Computed values

r2SCAN+rVV10 predicts that Sn₂Ge₂SSe₃ in Pm (ε_biax = +3% in the (001) plane, all other strains zero) (remark: doubtful) has an average electron effective mass of 0.34 m₀.
PBE gives WNiSi in Amm2 (+3% shear strain between [010] and [100]) a density of electronic states g(E) within roughly 0.4 eV on either side of the Fermi level of 0.611 states/eV per atom, an E(ε) − E(0) of 4.043 meV atom⁻¹ and a shear stress of 3.409 GPa.
revTPSS gives rock-salt HfC (3 GPa) a density of electronic states g(E) within roughly 0.2 eV on either side of the Fermi level of 0.142 states/eV per atom.
PBE+D4 predicts that MgZn₂O₃ in P3̄m1 (6 GPa) has a lowest zone-centre optic mode frequency (negative when imaginary) of 124.0 cm^-1 and an average high-frequency dielectric constant of 4.415.